{"formula": "beta-Ga₂O₃", "case": "Cl substitutional on O neighboring a Li substitutional on Ga, charge +1, spin 1, on the Ga site with 4 O at a mean 1.84 Å and the O site with 3 Ga at a mean 1.91 Å, about Cs symmetry, nucleus: O with 1 Li at 1.84 Å and 2 Ga at 1.89 to 1.99 Å, with the most spin, mean of 2 alike", "xc": "r²SCAN on HSE06 geometries", "quadrupole coupling eQVzz/h of ¹⁷O [MHz]": -10.2, "net spin on the atom (in its Voronoi cell) [electrons]": 0.710}
{"formula": "monoclinic HfO₂", "sg": "P2₁/c", "case": "Sc substitutional on Hf neighboring Li at an interstitial site, charge +1, spin 1/2, about C1 symmetry, nucleus: O with 1 Li at 2.14 Å, 1 Sc at 2.19 Å and 2 Hf at 2.21 to 2.27 Å, with the most spin", "xc": "r²SCAN on HSE06 geometries", "quadrupole coupling eQVzz/h of ¹⁷O [MHz]": -11.2, "net spin on the atom (in its Voronoi cell) [electrons]": 0.658}
{"formula": "theta-Al₂O₃", "case": "Mg substitutional on Al neighboring a Si substitutional on Al, charge -1, spin 1/2, on the Al site with 4 O at a mean 1.77 Å and the Al site with 6 O at a mean 1.93 Å, about C1 symmetry, nucleus: O with 1 Si at 1.71 Å and 2 Al at 1.82 to 1.84 Å, 1.71 Å from the atom with the most spin", "xc": "r²SCAN on HSE06 geometries", "remark": "this charge is never the stable one", "quadrupole coupling eQVzz/h of ¹⁷O [MHz]": 3.66, "net spin on the atom (in its Voronoi cell) [electrons]": 0.104}
{"formula": "baddeleyite (ZrO₂)", "case": "Te substitutional on O, charge -1, spin 1/2, on the O site with 3 Zr at a mean 2.09 Å, about C1 symmetry, nucleus: O with 4 Zr at 2.11 to 2.28 Å, 2.11 Å from the atom with the most spin", "xc": "r²SCAN on HSE06 geometries", "quadrupole coupling eQVzz/h of ¹⁷O [MHz]": -0.49, "net spin on the atom (in its Voronoi cell) [electrons]": 0.065}
{"formula": "ZrHfO₄", "sg": "Pc", "case": "Mg substitutional on Hf neighboring an O vacancy, polar orthorhombic phase, Hf and Zr in alternate (001) planes, charge -1, spin 1/2, on the O site with 2 Hf and 1 Zr at a mean 2.11 Å, about C1 symmetry, nucleus: O with 2 Hf at 2.12 to 2.24 Å and 2 Zr at 2.15 to 2.23 Å, 2.23 Å from the atom with the most spin", "xc": "r²SCAN on HSE06 geometries", "quadrupole coupling eQVzz/h of ¹⁷O [MHz]": -1.34, "net spin on the atom (in its Voronoi cell) [electrons]": 0.011}
{"formula": "tetragonal SrTiO3", "sg": "I4/mcm", "case": "Ni on Ti's site, charge -1, spin 1/2, about C1 symmetry, nucleus: O with 1 Ti at 1.84 Å, 1 Ni at 2.05 Å and 4 Sr at 2.66 to 2.76 Å, 2.05 Å from the atom with the most spin, mean of 2 alike", "xc": "r²SCAN on HSE06 geometries", "remark": "some of the distortion may be the host's own", "quadrupole coupling eQVzz/h of ¹⁷O [MHz]": -1.62, "net spin on the atom (in its Voronoi cell) [electrons]": 0.076}
{"formula": "cubic Y2O3", "sg": "Ia-3", "case": "Ca on Y's site next to Ge on Y's site, charge +2, spin 1, on the Y site with 6 O at a mean 2.28 Å and the Y site with 6 O at a mean 2.28 Å, about C1 symmetry, nucleus: O with 4 Y at 2.21 to 2.37 Å, 6.49 Å from the atom with the most spin", "xc": "r²SCAN on HSE06 geometries", "quadrupole coupling eQVzz/h of ¹⁷O [MHz]": -1.87, "net spin on the atom (in its Voronoi cell) [electrons]": 0.121}
{"formula": "rutile TiO₂", "case": "Co substitutional on Ti, charge 0, spin 1/2, about C1 symmetry, nucleus: O with 1 Co at 1.91 Å and 2 Ti at 1.93 to 2.00 Å, 1.91 Å from the atom with the most spin", "xc": "r²SCAN on HSE06 geometries", "remark": "a lower, rearranged state exists", "quadrupole coupling eQVzz/h of ¹⁷O [MHz]": -4.83, "net spin on the atom (in its Voronoi cell) [electrons]": 0.032}